Simulation summary

With HSE06 on r²SCAN+rVV10 geometries, we obtain for HfO<sub>2</sub> (T phase, P42/nmc symmetry) (in-plane cell vectors of the polar phase's (101) plane scaled by 0% biaxial strain, own orientation of lowest energy) (remark: the same calculation in r2SCAN+rVV10 missed its lab check) a ΔE relative to the polar Pca2_1 film of 79.7 meV per formula unit.

With HSE06 on r²SCAN+rVV10 geometries, we obtain for polar o-Hf<sub>0.5</sub>Zr<sub>0.5</sub>O<sub>2</sub> with 6.25% of the cations replaced by Ti (film constrained in plane to the (001) net of the polar phase, biaxially strained by -2%, own lowest-energy orientation, alloy modeled by one Hf<sub>15</sub>Zr<sub>15</sub>Ti<sub>2</sub>O<sub>64</sub> SQS) (remark: not checked against measurements) a ΔE relative to the polar Pca2_1 film of -24.9 meV per formula unit.

With r2SCAN, we obtain for the antipolar Pbca phase of HfO<sub>2</sub> with 6.25% Si substitution on the cation sublattice (film constrained in plane to the (001) net of the polar phase, biaxially strained by -3%, own lowest-energy orientation, alloy modeled by one Hf<sub>30</sub>Si<sub>2</sub>O<sub>64</sub> SQS) (remark: not checked against measurements) a ΔE relative to the polar Pca2_1 film of -18.9 meV per formula unit.

Calculations on t-ZrO<sub>2</sub>:Mg (P42/nmc) with 3.12% Mg on the cation sublattice and 1.56% charge-compensating V_O on the O sublattice (film constrained in plane to the (111) net of the polar phase, biaxially strained by +3%, own lowest-energy orientation, alloy modeled by one Zr<sub>31</sub>MgO<sub>63</sub> SQS) with PBEsol (remark: the same calculation in r2SCAN+rVV10 missed its lab check; the polar phase is strongly distorted; the tetragonal cell is distorted, and is tetragonal only on average) yield a ΔE relative to the polar Pca2_1 film of -12.3 meV per formula unit.

Calculations on Y,Ta co-doped antipolar orthorhombic Pbca ZrO<sub>2</sub> with 6.25% Y and 6.25% Ta on the cation sites (film constrained in plane to the (001) net of the polar phase, biaxially strained by -2%, own lowest-energy orientation, alloy modeled by one Zr<sub>28</sub>Y<sub>2</sub>Ta<sub>2</sub>O<sub>64</sub> SQS) with r2SCAN (remark: not checked against measurements) yield a ΔE relative to the polar Pca2_1 film of -37.5 meV per formula unit.

With r2SCAN, we obtain for polar orthorhombic (Pca21) Hf0.5Zr0.5O2 (clamped to the polar phase's (001) plane at 0% biaxial strain, in its own lowest orientation, one quasi-random Hf16Zr16O64 cell) (remark: not checked against measurements) a ΔE relative to the polar Pca2_1 film of 0.0 meV per formula unit.

With r2SCAN, we obtain for polar orthorhombic ZrO<sub>2</sub> (space group 29) with cation-site Ca at 3.12% and compensating O vacancies on 1.56% of the O sublattice (film constrained in plane to the (111) net of the polar phase, biaxially strained by +1%, own lowest-energy orientation, alloy modeled by one Zr<sub>31</sub>CaO<sub>63</sub> SQS) (remark: not checked against measurements) a ΔE relative to the polar Pca2_1 film of 0.0 meV per formula unit.

Calculations on polar orthorhombic Hf<sub>0.5</sub>Zr<sub>0.5</sub>O<sub>2</sub> (space group 29) with cation-site Sc at 6.25% and compensating O vacancies on 1.56% of the O sublattice (film constrained in plane to the (001) net of the polar phase, biaxially strained by -2%, own lowest-energy orientation, alloy modeled by one Hf<sub>15</sub>Zr<sub>15</sub>Sc<sub>2</sub>O<sub>63</sub> SQS) with HSE06 on r²SCAN+rVV10 geometries (remark: not checked against measurements) yield a ΔE relative to the polar Pca2_1 film of -28.6 meV per formula unit.

Calculations on polar orthorhombic (Pca21) Hf0.5Zr0.5O2 with La on 6.25% of the cation sites and compensating vacancies on 1.56% of the O sites (clamped to the polar phase's (001) plane at -2% biaxial strain, in its own lowest orientation, one quasi-random Hf15Zr15La2O63 cell) with r2SCAN (remark: not checked against measurements) yield a ΔE relative to the polar Pca2_1 film of -21.7 meV per formula unit.

Calculations on strontium-doped ZrO<sub>2</sub>, monoclinic P21/c polymorph, 3.12% cation-site substitution, 1.56% of O sites vacant as compensation (film constrained in plane to the (001) net of the polar phase, biaxially strained by +3%, own lowest-energy orientation, alloy modeled by one Zr<sub>31</sub>SrO<sub>63</sub> SQS) with LDA (remark: not checked against measurements) yield a ΔE relative to the polar Pca2_1 film of -91.3 meV per formula unit.

Calculations on polar orthorhombic HfO<sub>2</sub> (space group 29) with cation-site Ba at 3.12% and compensating O vacancies on 1.56% of the O sublattice (film constrained in plane to the (111) net of the polar phase, biaxially strained by 0%, own lowest-energy orientation, alloy modeled by one Hf<sub>31</sub>BaO<sub>63</sub> SQS) with r²SCAN+rVV10 (remark: not checked against measurements) yield a ΔE relative to the polar Pca2_1 film of 0.0 meV per formula unit.

Calculations on antipolar o-HfO<sub>2</sub> (Pbca) with 3.12% Ca cation substitution compensated by 1.56% vacancies on the O sublattice (film constrained in plane to the (001) net of the polar phase, biaxially strained by -1%, own lowest-energy orientation, alloy modeled by one Hf<sub>31</sub>CaO<sub>63</sub> SQS) with HSE06 on r²SCAN+rVV10 geometries (remark: not checked against measurements) yield a ΔE relative to the polar Pca2_1 film of -19.9 meV per formula unit.

With LDA, we obtain for tetragonal (P42/nmc) HfO2 with Al on 6.25% of the cation sites and compensating vacancies on 1.56% of the O sites (clamped to the polar phase's (001) plane at +1% biaxial strain, in its own lowest orientation, one quasi-random Hf30Al2O63 cell) (remark: the same calculation in r2SCAN+rVV10 missed its lab check; the tetragonal cell is distorted, and is tetragonal only on average) a ΔE relative to the polar Pca2_1 film of 23.3 meV per formula unit.

Calculations on polar orthorhombic (Pca21) Hf0.5Zr0.5O2 with Ca on 3.12% of the cation sites and compensating vacancies on 1.56% of the O sites (clamped to the polar phase's (111) plane at +1% biaxial strain, in its own lowest orientation, one quasi-random Zr16Hf15CaO63 cell) with r2SCAN (remark: not checked against measurements) yield a ΔE relative to the polar Pca2_1 film of 0.0 meV per formula unit.

Calculations on antipolar orthorhombic (Pbca) Hf0.5Zr0.5O2 with Mg on 3.12% of the cation sites and compensating vacancies on 1.56% of the O sites (clamped to the polar phase's (001) plane at -1% biaxial strain, in its own lowest orientation, one quasi-random Zr16Hf15MgO63 cell) with PBEsol (remark: not checked against measurements) yield a ΔE relative to the polar Pca2_1 film of -15.5 meV per formula unit.

With r²SCAN+rVV10, we obtain for Ge-substituted ZrO<sub>2</sub> (monoclinic, P21/c) with a Ge cation fraction of 6.25% (film constrained in plane to the (001) net of the polar phase, biaxially strained by -3%, own lowest-energy orientation, alloy modeled by one Zr<sub>30</sub>Ge<sub>2</sub>O<sub>64</sub> SQS) (remark: not checked against measurements) a ΔE relative to the polar Pca2_1 film of -39.0 meV per formula unit.

Calculations on polar o-Hf<sub>0.5</sub>Zr<sub>0.5</sub>O<sub>2</sub> with 6.25% of the cations replaced by Ce (film constrained in plane to the (001) net of the polar phase, biaxially strained by -3%, own lowest-energy orientation, alloy modeled by one Hf<sub>15</sub>Zr<sub>15</sub>Ce<sub>2</sub>O<sub>64</sub> SQS) with LDA (remark: not checked against measurements) yield a ΔE relative to the polar Pca2_1 film of -63.0 meV per formula unit.

With r2SCAN, we obtain for antipolar o-HfO<sub>2</sub> (Pbca) with 3.12% Sr cation substitution compensated by 1.56% vacancies on the O sublattice (film constrained in plane to the (001) net of the polar phase, biaxially strained by -2%, own lowest-energy orientation, alloy modeled by one Hf<sub>31</sub>SrO<sub>63</sub> SQS) (remark: not checked against measurements) a ΔE relative to the polar Pca2_1 film of -46.8 meV per formula unit.

With LDA, we obtain for the antipolar Pbca phase of HfO<sub>2</sub> with 6.25% Ce substitution on the cation sublattice (film constrained in plane to the (001) net of the polar phase, biaxially strained by -1%, own lowest-energy orientation, alloy modeled by one Hf<sub>30</sub>Ce<sub>2</sub>O<sub>64</sub> SQS) (remark: not checked against measurements) a ΔE relative to the polar Pca2_1 film of -18.5 meV per formula unit.

Calculations on yttrium-doped Hf<sub>0.5</sub>Zr<sub>0.5</sub>O<sub>2</sub>, monoclinic P21/c polymorph, 6.25% cation-site substitution, 1.56% of O sites vacant as compensation (film constrained in plane to the (111) net of the polar phase, biaxially strained by +2%, own lowest-energy orientation, alloy modeled by one Hf<sub>15</sub>Zr<sub>15</sub>Y<sub>2</sub>O<sub>63</sub> SQS) with LDA (remark: not checked against measurements) yield a ΔE relative to the polar Pca2_1 film of -0.8 meV per formula unit.

With LDA, we obtain for tetragonal (P42/nmc) Hf0.5Zr0.5O2 with Gd on 6.25% of the cation sites and compensating vacancies on 1.56% of the O sites (clamped to the polar phase's (111) plane at -3% biaxial strain, in its own lowest orientation, one quasi-random Hf15Zr15Gd2O63 cell) (remark: the same calculation in r2SCAN+rVV10 missed its lab check; the tetragonal cell is distorted, and is tetragonal only on average) a ΔE relative to the polar Pca2_1 film of -47.5 meV per formula unit.

With PBEsol, we obtain for t-ZrO<sub>2</sub>:Sc (P42/nmc) with 6.25% Sc on the cation sublattice and 1.56% charge-compensating V_O on the O sublattice (film constrained in plane to the (001) net of the polar phase, biaxially strained by -1%, own lowest-energy orientation, alloy modeled by one Zr<sub>30</sub>Sc<sub>2</sub>O<sub>63</sub> SQS) (remark: the same calculation in r2SCAN+rVV10 missed its lab check) a ΔE relative to the polar Pca2_1 film of 9.5 meV per formula unit.

Calculations on antipolar orthorhombic (Pbca) ZrO2 with Si on 6.25% of the cation sites (clamped to the polar phase's (001) plane at -2% biaxial strain, in its own lowest orientation, one quasi-random Zr30Si2O64 cell) with LDA (remark: not checked against measurements) yield a ΔE relative to the polar Pca2_1 film of -1.3 meV per formula unit.

Calculations on Ce-substituted ZrO<sub>2</sub> (monoclinic, P21/c) with a Ce cation fraction of 6.25% (film constrained in plane to the (001) net of the polar phase, biaxially strained by +1%, own lowest-energy orientation, alloy modeled by one Zr<sub>30</sub>Ce<sub>2</sub>O<sub>64</sub> SQS) with PBEsol (remark: not checked against measurements) yield a ΔE relative to the polar Pca2_1 film of -38.9 meV per formula unit.